First-principles data

At the DFT-PBE level, a 2D sheet of triniobium octaiodide (remark: doubtful: the average over energy may be far from the value at the Fermi level itself, and can even change the other way) shows a density of states within about 0.2 eV of the Fermi level of 0.489 states/eV per atom.

According to DFT-PBEsol, hcp platinum (P63/mmc, #194) (remark: doubtful) has a density of states within about 0.2 eV of the Fermi level of 1.949 states/eV per atom.

At the DFT-PBEsol level, MnP-type FeAs (Pnma) (+1.5% biaxial strain in the (100) plane) (remark: doubtful) shows a density of states within about 0.2 eV of the Fermi level of 0.406 states/eV per atom and an energy relative to the unstrained cell of 4.876 meV/atom.

At the WC level, titanium monoboride (Pnma, #62) (+4.5% shear, axes [001] and [010]) shows a density of states within about 0.2 eV of the Fermi level of 0.504 states/eV per atom.

At the DFT-PBEsol level, Au2HgInSn (P-6m2, #187) shows a density of states within about 0.2 eV of the Fermi level of 0.379 states/eV per atom.

According to DFT-PBE, LaIn3 (Pm-3m, #221) has a density of states within about 0.2 eV of the Fermi level of 0.529 states/eV per atom.

According to DFT-PBE, HfTaC2 (P4/mmm, #123) (external pressure of 20 GPa) has a density of states within about 0.2 eV of the Fermi level of 0.259 states/eV per atom.

At the DFT (r2SCAN) level, ordered In0.8Ga0.2Sb (R3m, #160) (remark: doubtful) shows a density of states within about 0.2 eV of the Fermi level of 0.016 states/eV per atom.

According to DFT-PBEsol, silver antimony selenide (P4/mmm, #123) (uniaxial strain ε = +0.75% along [110]) has a density of states within about 0.2 eV of the Fermi level of 0.273 states/eV per atom, a mean Fermi velocity of 4.435 10⁵ m/s, an energy relative to the unstrained cell of 0.381 meV/atom and a uniaxial stress, positive in tension of 0.820 GPa.

At the DFT-PBEsol level, TiVSi2 (Pmmm, #47) shows a density of states within about 0.2 eV of the Fermi level of 0.712 states/eV per atom and a mean Fermi velocity of 3.772 10⁵ m/s.

According to DFT-PBEsol, CuSbS2 (R3m) (at 2 GPa) has a density of states within about 0.2 eV of the Fermi level of 0.556 states/eV per atom and a mean Fermi velocity of 4.949 10⁵ m/s.

At the DFT (LDA) level, CuS (P42/mmc) shows a density of states within about 0.2 eV of the Fermi level of 0.389 states/eV per atom and a mean Fermi velocity of 6.283 10⁵ m/s.

According to revTPSS, TaWSe2Te2 (P-6m2, #187) (-3% strain along the [1-100] axis, no transverse cell relaxation) has a density of states within about 0.2 eV of the Fermi level of 0.547 states/eV per atom.

According to DFT-PBE, TiPt2NiSi4 (Pm, #6) (ε_biax = +2.4% in the (010) plane, all other strains zero) has a density of states within about 0.2 eV of the Fermi level of 0.610 states/eV per atom, an energy relative to the unstrained cell of 16.65 meV/atom and a mean in-plane stress, positive in tension of 7.373 GPa.

According to DFT (LDA), HfSeTe (P3m1, #156) has a density of states within about 0.2 eV of the Fermi level of 0.233 states/eV per atom and a mean Fermi velocity of 4.282 10⁵ m/s.

According to DFT-PBEsol, palladium diarsenide (I4/mmm, #139) (+2.4% equibiaxial strain in (001)) has a density of states within about 0.2 eV of the Fermi level of 0.406 states/eV per atom and a mean Fermi velocity of 7.970 10⁵ m/s.

At the DFT (r2SCAN) level, MoCoSi4 (R-3m, #166) (external pressure of 10 GPa) shows a density of states within about 0.2 eV of the Fermi level of 0.327 states/eV per atom.

At the DFT (LDA) level, SbBN2 (Pmmn, #59) (external pressure of 3 GPa) shows a density of states within about 0.2 eV of the Fermi level of 0.288 states/eV per atom.

At the DFT-PBEsol level, BaRh2 (Fd-3m) shows a density of states within about 0.2 eV of the Fermi level of 1.294 states/eV per atom, a shear modulus (Hill average) of 33.38 GPa, a Young's modulus (Hill average) of 91.27 GPa, an elastic constant C11 of 152.0 GPa, an elastic constant C12 of 96.05 GPa and an elastic constant C44 of 37.54 GPa.

According to DFT-PBEsol, Mn3RhN (Pm-3m, #221) (+1.2% equibiaxial strain in (001)) (remark: doubtful) has a density of states within about 0.2 eV of the Fermi level of 1.311 states/eV per atom, an energy relative to the unstrained cell of 5.925 meV/atom and a mean in-plane stress, positive in tension of 7.849 GPa.

At the DFT-PBEsol level, C15 CaAl2 (Fd-3m) (+1% biaxial strain in the (001) plane) shows a density of states within about 0.2 eV of the Fermi level of 0.458 states/eV per atom, an energy relative to the unstrained cell of 1.757 meV/atom and a mean in-plane stress, positive in tension of 1.314 GPa.

At the DFT (r2SCAN) level, Hf2NbN3 (I4/mmm, #139) (uniaxial strain ε = -1.2% along [001]) shows a density of states within about 0.2 eV of the Fermi level of 0.314 states/eV per atom, an energy relative to the unstrained cell of 2.970 meV/atom and a uniaxial stress, positive in tension of -6.971 GPa.

At the DFT-PBEsol level, ScNbS4 (I-4m2, #119) (external pressure of 3 GPa) (remark: doubtful) shows a density of states within about 0.2 eV of the Fermi level of 0.182 states/eV per atom.

According to DFT (LDA), CaSrNb2O6 (P4/mmm, #123) (remark: doubtful) has a density of states within about 0.2 eV of the Fermi level of 0.243 states/eV per atom.